DFT results

1. (0001) face of wurtzite-structure ZnO after hydroxylation, carrying 5.6 OH bridges per nm², surface Zn atom (bonded to 3 O; 1.5 Å below the adsorbate-free surface's top heavy atom) beside intact adsorbed Si2H6, adsorbed at a surface density of 0.92 × 10¹⁴ per cm²: PBEsol ΔSCF on r2SCAN+rVV10 geometries (remark: its lab check passed, but had no case like this; the slab has an unscreened polarization field; the slab's own field lowers the top's lines by roughly 0.2 eV against the substrate's; its calibration, in a metal, may not carry over; at best metastable, as a reacted form is lower; a bond of the surface opens) core-level Zn 2p3/2 binding energy (from the vacuum level of the adsorbate-free surface, calibrated to one measured line) 1024.53 eV
2. CH₃C(O)₂CHC(CH₂)O* + O* → CH₃C(O)₂CHC(CH)O* + OH* step on the (100) surface of Rh: optB88-vdW//rev-vdW-DF2 (remark: the same calculation in rev-vdW-DF2 missed its lab check) activation barrier from the separately adsorbed reactants 1.41 eV
3. the aqueous cleavage of the Si-N bond of Si(CH3)2(NH2)-NHSiH3 (a cluster model of SiCN) by water, 3 further explicit waters, in pure water, associative path: ωB97M-V/SMD//B3LYP-D4 (remark: this method missed its lab check; rough, as its top isn't a saddle; ωB97M-V's Si-N barriers are far below those from measured etch rates) gas-phase electronic part of the Gibbs energy barrier at 25 °C 29.5 kJ/mol, continuum solvation part of the Gibbs energy barrier at 25 °C -4.5 kJ/mol, zero-point part of the Gibbs energy barrier at 25 °C 10.8 kJ/mol, thermal enthalpy part of the Gibbs energy barrier at 25 °C -3.0 kJ/mol, entropic (-TΔS) part of the Gibbs energy barrier at 25 °C 50.9 kJ/mol
4. bare TiN(100), band of the rock of CH3 bonded to Si (mixed with the antisymmetric Si-C stretch of CH3 bonded to Si; the 2nd highest in wavenumber of 3 such; one mode per cell) at the reacting site after the step SiMe3Cl → SiMe3* + Cl*, 1.2 nm² cell: DFT (PBEsol) (remark: such values missed their lab check in r2SCAN+rVV10; the product may have lower forms) harmonic wavenumber 721 cm-1
5. parallel MgCl₂/ZrS₂ bilayer (MgCl₂ on top) in AbC CaB stacking, stacking listed bottom to top, anions in uppercase, layers strained to a common in-plane lattice constant: optB86b-vdW (remark: not checked against measurements) energy relative to AbC AbC stacking 58.95 meV per unit cell, interlayer spacing between the facing atomic planes 3.575 Å, electrostatic potential step (vacuum above minus below) 119.5 mV
6. a-InGaZnO₄ (cooling rate 3 K/ps), hydroxyl's H at interstitial H (charge +1): LAK on r2SCAN geometries (remark: such values missed their lab check, which had only other elements; a learned potential made the glass; some sites include a lasting rearrangement of the glass) size of the quadrupole coupling C_Q of ²H (mean over the 4 sites where its O is bonded to 1 In and 1 Ga) 0.217 MHz
7. H_i near the SiO₂/Si₀.₅Ge₀.₅(001) interface, Si₀.₅Ge₀.₅ coherently strained to Si, amorphous SiO₂ layer, 0.9 Å away from interface 2, bonded to 1 oxygen when the charge is +1 and to 1 silicon when it is -1: HSE06 hybrid DFT (remark: one site in one model; its rebonding leaves an atom further out short of a bond; this method missed its lab check) isotropic Si-29 hyperfine coupling of the atom with the most spin (charge state 0) -242.3 MHz
8. bare (100) face of W, one impact of a neutral 25 eV He atom, normally incident, aimed 0.93 Å from a top-layer W atom and 1.44 Å from one 1.5 Å deep, substrate temperature 0 K, depths relative to the highest substrate atom, negative above it: r2SCAN molecular dynamics (remark: one trajectory, not a mean) gain in potential energy (at 12.5 fs) 4.62 eV, gain in potential energy (at 14.6 fs) 6.72 eV, gain in potential energy (at 22 fs) 21.92 eV, gain in potential energy (at 55.8 fs) 10.32 eV, gain in potential energy (at 112.9 fs) 13.99 eV, gain in potential energy (at 186.1 fs) 16.25 eV